Calculated properties

Calculations on a germanium substitutional on tungsten (Ge<sub>W</sub>) in chi-WCo<sub>3</sub> (1/6 substitution) with SevenNet-l3i5 (machine-learned potential) yield a ΔE<sub>sub</sub> of 0.32 eV. Calculations on a lead substitutional on bismuth (Pb<sub>Bi</sub>) (12-fold site) in tetragonal Ba2 Bi5 Ga1 (I4mm) (1/20 substitution) with r2SCAN meta-GGA (remark: doubtful: it includes the strain energy of another functional's geometry) yield a ΔE<sub>sub</sub> of -0.30 eV.